First-principles data

* Sr3CaAu2P2 (Cm, monoclinic): DFT-r2SCAN (remark: doubtful) reciprocal of the direction-averaged inverse hole effective mass 1.583 m_e
* Sr2CaV2O8 (Cm, monoclinic): DFT-PBEsol (remark: doubtful: two programs disagree under PBEsol) reciprocal of the direction-averaged inverse hole effective mass 2.755 m_e
* InGa3Al2P6 (C2): PBEsol+D3(BJ) reciprocal of the direction-averaged inverse hole effective mass 0.243 m_e
* LaTaN2O (Fmmm, orthorhombic): MS1 (remark: doubtful) reciprocal of the direction-averaged inverse hole effective mass 0.307 m_e